First-principles data

| formula | symmetry | system | functional | result | experimental value |
|---|---|---|---|---|---|
| V₂WS₄Se₂ | P3m1 | - | r²SCAN+rVV10 | net magnetic moment 0.22 μB/atom | - |
| ilmenite-type lithium metaniobate | R3̄ | uniaxial strain ∥ [11̄00]: +1.5% | RS-DDH | computed band gap 6.12 eV | unstrained LiNbO3 (trigonal, R3c): band gap = 4.2 eV (single crystal) |